First-principles data

NiPd2F9 (P321) | r2SCAN+U | energy above hull 85 meV/atom | density 4.75 g/cm³
Sc2TiCo3 (No. 65) | r2SCAN | permittivity at 633 nm (ε1) 13 | permittivity at 633 nm (ε2) 18